{"compound": "the gas-phase dissociative electron attachment e⁻ + n-C4F9 → n-C3F7⁻ + CF2", "system": "parent molecule: nonafluorobutyl radical", "method": "ωB97M-V//ωB97X-D3(BJ)", "remark": "not checked against measurements", "thermodynamic threshold energy at 0 K [eV]": 0.11}
{"compound": "electron-impact ion-pair formation from gas-phase CHF₂Br giving CF₂Br⁺ and H⁻", "method": "r²SCAN-D4//ωB97X-D3(BJ)", "remark": "not checked against measurements", "thermodynamic threshold energy at 0 K [eV]": 11.77}
{"compound": "gas-phase ion-pair formation e⁻ + MoCp(allyl) → MoCp⁺ + allyl⁻ + e⁻", "method": "ωB97M-V//ωB97X-D3(BJ)", "remark": "not checked against measurements; a ground state's spin is unsure", "thermodynamic threshold energy at 0 K [eV]": 9.02}
{"compound": "dissociative (e,2e) reaction of gas-phase CH₂SiH₃ leading to atomic H and rearranged SiH₃CH⁺", "system": "parent molecule: silylmethyl radical", "method": "r²SCAN-D4//ωB97X-D3(BJ)", "remark": "not checked against measurements", "thermodynamic threshold energy at 0 K [eV]": 11.11}
{"compound": "electron-impact ion-pair formation from gas-phase MnBr(CO)₄ producing MnBr(CO)₃⁻ and CO⁺", "method": "ωB97M-V//ωB97X-D3(BJ)", "remark": "not checked against measurements; the double hybrid and the other functionals disagree", "thermodynamic threshold energy at 0 K [eV]": 13.21}
{"compound": "the gas-phase dissociative ionization e⁻ + SnH3(tBu) → SnH2(tBu) + H⁺ + 2 e⁻", "method": "PBE0-D3(BJ)//ωB97X-D3(BJ)", "remark": "not checked against measurements", "thermodynamic threshold energy at 0 K [eV]": 16.71}
{"compound": "HfF₃(PH₃) + F⁺ + 2e⁻ channel in the electron ionization of gas-phase HfF₄(PH₃)", "method": "r²SCAN-D4//ωB97X-D3(BJ)", "remark": "not checked against measurements", "thermodynamic threshold energy at 0 K [eV]": 24.43}
{"compound": "electron-impact dissociative attachment of TiOCl gas forming TiCl and O⁻", "method": "CCSD(T)//ωB97X-D3(BJ)", "remark": "not checked against measurements; some of this molecule's thresholds have a large triples correction", "thermodynamic threshold energy at 0 K [eV]": 5.83}